DFT results

[DFT (PBE)] AuGeLa [P63mc, No. 186], neutral interstitial nitrogen (N_{i}), 24-atom cell: maximum atomic displacement in the host lattice = 0.485 Å